When a surface Hf atom (bonded to 6 O, and to Cl of the adsorbate; 1.1 Å below the adsorbate-free surface's top heavy atom) beside intact adsorbed ZrCl4 on bare (001) surface of monoclinic HfO$_{2}$ (coverage 0.95 per nm²) is calculated with HSE06 ΔSCF on r2SCAN+rVV10 geometries (remark: its lab check passed, but had no case like this; the surface is metastable, as it has a lower form; partly dissociated, with a bond stretched by over 18%; its calibration, in a metal, may not carry over; a bond of the surface opens; less sure for a transition metal in a compound), the Hf 4f7/2 BE (vs. E$_{vac}$ of the adsorbate-free surface, one-point calibration to experiment) is 22.27 eV.